First-principles data

Compound	Space group	System	Method	Remark	Result
Be13Pt3LuLi	No. 156	temperature: 300	Boltzmann equation in the hybrid HSE06	-	average κL at room temperature (HSE06, BTE) 5.61 W/m·K; smallest eigenvalue of κ_lat (HSE06, phonon BTE, T = 300 K) 3.91 W/m·K; ratio of maximum to minimum directional lattice thermal conductivity at room temperature from the Boltzmann transport equation with HSE06 1.65; average phonon linewidth-to-frequency ratio at room temperature from the Boltzmann transport equation with HSE06 1.30 %; proportion of lattice thermal conductivity due to interband phonon tunnelling at room temperature (Boltzmann transport, HSE06) 5.60 %
LaW2Al4	I4/mmm	-	r2SCAN	-	atomic volume 18 A^3/atom
Ti3ScN4	No. 221	-	r2SCAN	-	bulk modulus K 273 GPa
LiZnCrP2O8	No. 143	-	r2SCAN+U	-	ρ 3.57 g/cm3
MnMgO3 ilmenite	-	temperature: 300	r2SCAN+U	-	four-phonon contribution to the total scattering rate of heat-carrying phonons at room temperature (BTE, r2SCAN+U) 4.0 %; mean free path at which the normalized cumulative κph reaches 0.5 at room temperature in r²SCAN+U BTE calculations 59.2 nm
BaGe2TeSe4	No. 98	-	G0W0 with spin-orbit coupling	-	calculated energy band gap 2.1 eV
LiSm2IrO6	P21/c	-	r2SCAN	4f moments left out	magnetic moment 0.0 Bohr magnetons per atom
(33-1) Zn3Te2S surface	No. 9	-	r2SCAN	-	surface energy σ 0.4 J m⁻²
(112) MoZrHf2O surface	No. 123	-	PBEsol	-	surface energy σ 2.4 J m⁻²
(-111) K3As4OBr2Cl4F7 surface	No. 1	-	r2SCAN	-	surface energy σ 0.1 J m⁻²
Ga2Ba3Ge4	No. 12	-	r2SCAN	-	magnetic moment 0.0 Bohr magnetons per atom
Ag4Ba4Li2K2Po3Te9	No. 1	-	r2SCAN+rVV10	-	ρ 6.28 g/cm3; E_hull (compound itself excluded from the hull) -7 meV per atom; cohesive energy per atom 3.44 eV atom⁻¹
Pd7Mg5Li17Ge7Te4	No. 160	-	r2SCAN+rVV10	-	minimum plasma energy over polarizations 0.00 eV; second-largest principal plasma energy ħω_p as a fraction of the largest 1; solar absorptivity of a planar surface 43 %; daylight transmittance at a film thickness of 10 nm 87 %; LSPR quality factor −ε′/ε″ (λ = 633 nm) 0.77; power reflection coefficient at 633 nm 41 %
Co2WTiNaAs3	No. 156	-	r2SCAN	-	bulk modulus K 86 GPa
Li3TeF	No. 221	-	HSE06	-	calculated energy band gap 3.6 eV
Pt2SiS6	No. 58	-	r2SCAN+rVV10	without scattering by electrons; metallic, and in good metals electrons carry most of the heat; the lattice part leaves out scattering by electrons, so may be too high	r2SCAN-BTE κl ∥ a at room temperature 3.33 W/m·K; κ_lat,b (300 K, BTE, r2SCAN) 3.31 W/m·K; c-axis lattice thermal conductivity at room temperature from the Boltzmann transport equation with r2SCAN 5.53 W/m·K; average lattice thermal conductivity κL at room temperature without isotope scattering (Boltzmann transport equation, r2SCAN) 4.07 W/m·K; max. principal κL (300 K, BTE, r2SCAN) 5.53 W/m·K